We ran HSE06 on r2SCAN geometries on an O atom (bonded to 2 Ga and 2 Zn; 2.55 Å from the defect) at an O vacancy with one H 2.5 Å away (charge +1; as H on metal; the missing O was bonded to 3 Ga; the metals nearest to the vacant site are Ga at 1.8 Å, Ga at 2.2 Å, Ga at 2.3 Å, Zn at 2.8 Å and Ga at 3.1 Å) in In-Ga-Zn oxide (amorphous, 1:4:1 metal atomic ratio) (remark: such values missed their lab check; a learned potential made the glass) and found that its quadrupole coupling C_Q of ¹⁷O is -2.45 MHz.

We ran HSE06 on r2SCAN geometries on an O atom (bonded to 4 In; 3.49 Å from the defect) at an O vacancy (charge 0; the missing O was bonded to 3 In; nearest metals In at 2.3 Å, In at 2.3 Å, In at 2.4 Å, In at 2.8 Å and In at 3.2 Å) in amorphous In-Zn oxide (In:Zn = 5:1) (remark: such values missed their lab check; a learned potential made the glass) and found that its quadrupole coupling C_Q of ¹⁷O is 1.75 MHz.